Crystal  Space group  Theory  Result  measured
CrCl2  P2_1/m  r2SCAN+U+rVV10  density 2.91 g/cm³; signed distance to the hull of all other phases (positive above) 57 meV per atom  CrCl2 (Pnnm): density = 2.88 g/cm³ (298 K)
GdRu5Si3  P4/nmm  r²SCAN  E_f -0.57 eV atom⁻¹  -
Cs5Co2O7  Cmce  HSE  site magnetic moment (max.) 2.95 μB; saturation magnetization 0.03 T; magnetic energy difference ΔE = E_other − E_FM (lowest-energy other order) -143 meV per magnetic atom  -
K2Cr3F9  Cm  r2SCAN+U  mean atomic volume 14.3 A^3/atom  -